Simulation summary

We ran r2SCAN+rVV10 on a single Au adatom on Cu(110) under 1.5% of biaxial compression and found that its d$_{TS}$(ad–Cu), shortest, lowest-barrier hop is 2.43 Å, its z$_{TS}$ − z$_{top}$(clean) for the lowest-barrier hop is 1.36 Å, its net Bader charge at the saddle point of the lowest-energy hopping path is -0.39 e and its magnitude of the adatom's Hirshfeld magnetic moment (spin only) at the easiest hop's transition state is 0.00 μ_B.